Calculated properties

LAK ΔSCF on r2SCAN geometries predicts that a Zn atom (neighbours O at 1.88 and 1.98 Å; H at 1.69 Å; nearest metal In at 2.66 Å; 1.69 Å from the defect) at an O vacancy holding one H (charge -1; as H on metal; the missing O was bonded to 2 In and 1 Zn; nearest metals Zn at 1.8 Å, In at 2.3 Å, In at 2.3 Å, Ga at 3.2 Å and Ga at 3.7 Å) in amorphous InGaZnO4 of low density (4.75 g/cm³) (remark: not checked against measurements; a learned potential made the glass; metals trap two of the electrons, and in HSE06 such forms are almost never as stable as charge +1; without the cell's charged background, about 0.2 eV higher per unit of positive charge) has a Zn 2p core-level binding energy shift relative to the Zn average in the defect-free film of 0.27 eV.